DFT results

* bare AlN(10-10) surface, neutral As atom on N's site, A = 1.23 nm² per surface cell: r2SCAN+rVV10 (remark: this method missed its lab check; includes a rearrangement of the surface) segregation energy from the sixth atomic layer to the third atomic layer (negative if favourable) -0.55 eV